DFT results

Calculations on MgTiPd$_{2}$Ga$_{2}$ (space group P$\bar{3}$m1, No. 164) with r²SCAN yield a spectral extent of optical hyperbolicity of 0.00 eV and an average interband ε₂ between 800 and 2500 nm of 19.

Calculations on SrSn(AsO$_{4}$)$_{2}$ (space group C2/m, No. 12) with r²SCAN yield a main component V$_{zz}$ of the EFG tensor at As of -7.98 ×10²¹ V/m², a η of the EFG at As of 0.12, a magnitude of the As quadrupole coupling constant of 60.0 MHz and a position of the highest-frequency peak in the arsenic NQR spectrum of 30.1 MHz.

Calculations on La$_{2}$Zr$_{3}$Si$_{4}$ (space group P2$_{1}$/c, No. 14) with r²SCAN yield an elastic shear modulus of 63.5 GPa, a modulus of elasticity of 158 GPa, a Poisson's ratio of 0.24, a volumetric mass density of 5.63 g/cc, an incompressibility K of 102 GPa and an elastic anisotropy (universal index) of 0.08.

With r2SCAN shifted to the HSE06 gap with spin–orbit coupling, we obtain for RbBiMgTe$_{3}$ (space group P2$_{1}$/m, No. 11) a calculated offset of the absorption onset above the band gap of 0.12 eV, an absorption threshold for vertical transitions at α = 10 μm⁻¹ of 1.60 eV, an α$_{direct}$ at λ = 589 nm of 16 per μm and a theoretical maximum power conversion efficiency of a 0.5 μm thick solar cell from direct absorption of 29.6 %.

Calculations on Sc$_{3}$Bi$_{2}$As (space group Fddd, No. 70) with r2SCAN+rVV10 yield an atomic volume of 24.5 Å3/atom.

Calculations on Nb$_{3}$Au (space group Cmmm, No. 65) with r²SCAN yield a small-sphere absorption in water over the 400–700 nm range of 13 μm²/μm³ and a small-sphere absorption in water over the 700–1350 nm range of 3.2 μm²/μm³.

With r²SCAN, we obtain for CaTi2O5 (space group Cmcm) an atomic volume of 14.8 Å3/atom.

Calculations on HgMnGa$_{4}$Se$_{8}$ (space group C2, No. 5) with r2SCAN+rVV10 yield a calculated VBM–CBM gap of 1.63 eV.

Calculations on HfNbAu (space group P4/nmm, No. 129) with r²SCAN yield a resistivity–mean free path product along the worst axis of 18.7 ×10⁻¹⁶ Ω m².

With r2SCAN+rVV10, we obtain for tin thiohypodiphosphate (space group C2/m, No. 12) a m$_{e}$* of 0.48 m_e.

Calculations on C$_{18}$H$_{14}$O$_{4}$ (space group P$\bar{1}$, No. 2) with r2SCAN+rVV10 yield a density of states effective mass for electrons of 7.3 m_e, a conduction-band effective DOS at 300 K of 5e+20 per cm³, an energy separation to the next conduction band of 0.00 eV, an effective hole mass of 43 m_e, a DOS effective mass m*$_{DOS}$ (holes) of 20 m_e and an effective density of states for holes at T = 300 K of 2.3e+21 per cm³.

Calculations on Sr$_{2}$CuHfS$_{5}$ (space group Cmc2$_{1}$, No. 36) with r²SCAN yield an elastic stiffness C44 of 18.6 GPa, an elastic stiffness C55 of 38.2 GPa and an elastic stiffness C66 of 31.6 GPa.

With HSE, we obtain for Fr$_{3}$KHg$_{2}$F$_{9}$ (space group P$\bar{3}$m1, No. 164) a calculated VBM–CBM gap of 0.00 eV.

With r2SCAN+U, we obtain for BiNiO4 (space group I41md) an energy above the convex hull of 97 meV atom⁻¹, a volumetric mass density of 7.82 g/cc and a formation energy per atom including spin-orbit coupling of -0.841 eV atom⁻¹.

With r2SCAN+rVV10 shifted to the HSE06 gap, we obtain for calcium arsenide (space group P$\bar{3}$m1, No. 164) an ordinary-ray index of refraction at a wavelength of 589 nm of 3.21 and a n$_{c}$(589 nm) of 3.37.

With r2SCAN+rVV10, we obtain for C$_{4}$H$_{12}$I$_{5}$N (space group C2/c, No. 15) a 2p orbital population per C atom (occupied states) of 3.1, a barycentre of the filled part of the C 2p band referenced to the valence band edge E$_{v}$ of -5.85 eV, a 1s orbital population per H atom (occupied states) of 0.6, a barycentre of the filled part of the H 1s band referenced to the valence band edge E$_{v}$ of -5.89 eV, a 2p orbital population per N atom (occupied states) of 2.3 and a barycentre of the filled part of the N 2p band referenced to the valence band edge E$_{v}$ of -6.83 eV.